Calculated properties

amorphous mixed oxide of indium, gallium and zinc in the atomic proportions 5:1:6, Zn atom (bonded to 3 O; to 4 O without the defect; 2.68 Å from the defect) at an O vacancy (charge 0; the missing O was bonded to 1 In and 3 Zn; nearest metals In at 1.8 Å, Zn at 1.9 Å, Zn at 2.1 Å, Zn at 2.7 Å and Zn at 3.7 Å) | r2SCAN (remark: such values missed their lab check; a learned potential made the glass) | ⁶⁷Zn NMR quadrupolar coupling parameter C_Q: 54.5 MHz | quadrupolar asymmetry parameter η_Q: 0.49
wurtzite AlN in P63mc, Be on Al's site next to a vacancy of N, charge +1, spin 1/2, about Cs symmetry, nucleus: N with 4 Al at 1.85 to 1.91 Å, 1.85 Å from the atom with the most spin, mean of 2 alike | HSE06 | p-projected spin magnetization within the atom's PAW sphere: 0.018 electrons
4H-SiC, calcium at the silicon position, 4H polytype, charge -1, spin 1/2, on the quasi-cubic site of Si, about Cs symmetry, nucleus: C with 3 Si at 1.80 to 1.81 Å and 1 Ca at 2.23 Å, 3.76 Å from the atom with the most spin, mean of 2 alike | DD-PBE0 on HSE06 geometries | ¹³C Fermi contact term a: 3.28 MHz | axial component b of the carbon-13 hyperfine tensor (A∥ = a + 2b): 5.08 MHz | net spin within the atom's Voronoi cell: 0.049 electrons
TaN in P-62m, C trapped at a vacancy of Ta, the lowest of the inequivalent Ta sites, C next to 1 N, host N displaced off the lattice sites | r2SCAN | lowest of the three local vibrational mode energies of C (host atoms fixed): 47 meV | C LVM energy (middle of 3 modes, fixed host): 83 meV | ħω_max of the three C modes (fixed host): 119 meV